Computed values

* monoclinic Sr5CaTe6(10-1) surface (C2/m, monoclinic), Sr5CaTe6 termination above Sr5CaTe6, from the bulk band edges: r2SCAN+rVV10 VBM depth below vacuum 4.7 eV
* Ge, chlorine hopping between interstitial positions, diamond-cubic, charge state +1: HSE06 (remark: not checked against measurements) migration energy for three-dimensional diffusion 1.89 eV
* orthorhombic AgInSeS(101) surface (I212121, orthorhombic), Se termination above In, from the bulk band edges: r2SCAN+rVV10 EA 5.2 eV
* Ta4N5 (I4/m), (110) surface, ending in N over Ta: r²SCAN work function φ 3.6 eV
* hexagonal RuO3(10-10) surface (P6322, hexagonal), half a plane of O termination above RuO2: r²SCAN outward shift δz of outer O atoms with respect to mid-slab 0.23 Å
* trigonal BaGa2H2(10-11) surface (P-3m1, trigonal), H termination above Ga: r²SCAN surface energy γ 0.9 J m-2
* 27R-SiC, titanium incorporated on the silicon sublattice (Ti_Si), lattice site 3a (0 0 0.3), growth environment most favourable for its incorporation: r2SCAN with HSE06 band edges defect formation enthalpy with the Fermi energy at midgap 2.24 eV
* orthorhombic Sc2SeS2 (Immm, orthorhombic), hydrogen interstitial (H_i): DD-RSH-CAM (+1/-1) CTL above the VBM 2.12 eV, (+1/-1) CTL below the CBM 0.33 eV
* rhombohedral LiHF2(11-20) surface (R-3m, rhombohedral), LiHF2 termination above LiHF2, from the bulk band edges: HSE06 EA -0.2 eV
* monoclinic Y5ScN6 (C2/m, monoclinic), carbon incorporated on the nitrogen sublattice (C_N), crystallographic position 8j, x/a = 0.24, y/b = 0.34, z/c = 0.75: r2SCAN with HSE06 band edges photoluminescence linewidth at room temperature for recombination of a valence-band hole with the defect in charge state -1 0.38 eV
* rock salt MgO, fluorine–gallium complex (F_O–Ga_Mg): PBE0 association energy (> 0 is attractive) for F_O^{+1} + Ga_Mg^{+1} → (F_O–Ga_Mg)^{+2} -0.58 eV, association energy (> 0 is attractive) for F_O^{+1} + Ga_Mg^{-1} → (F_O–Ga_Mg)^{0} 1.41 eV
* HfO2 (P42/nmc), Hf vacancy: r2SCAN with HSE06 band edges (+2/+1) CTL above the VBM 0.90 eV, (+2/+1) CTL below the CBM 5.47 eV
* alpha-La2S3, hydrogen interstitial (H_i), in the growth limit that most favours this defect: r2SCAN+rVV10 with HSE06 band edges formation energy in the +1 charge state with the Fermi level at the valence band maximum -0.16 eV, formation energy in the -1 charge state with the Fermi level at the valence band maximum 2.59 eV
* tetragonal In2GeSe(110) surface (I-42d, tetragonal), In termination above GeSe: r2SCAN+rVV10 surface energy γ 0.6 J m-2
* orthorhombic Na3AgO2 (Ibam, orthorhombic), fluorine incorporated on the oxygen sublattice (F_O), in the growth limit that most favours this defect: r2SCAN with HSE06 band edges (remark: further charges may be stable) defect formation enthalpy with the Fermi energy at midgap 1.77 eV
* olivine-type MgAl2S4, aluminum on the magnesium site (Al_Mg): HSE06 (remark: further charges may be stable) (+1/0) CTL above the VBM 3.61 eV, donor ionization energy (+1/0) 0.46 eV